First-principles data

Q: What does HSE give for In<sub>2</sub>Ga<sub>2</sub>Al<sub>2</sub>AsSb<sub>5</sub> in P1, no. 1?
A: The mean distance from In to its 4 nearest neighbours is 2.780 Å.

Q: What does r²SCAN give for ordered Al<sub>0.75</sub>In<sub>0.25</sub>N in Amm2, no. 38?
A: The mean distance from In to its 4 nearest neighbours is 2.108 Å.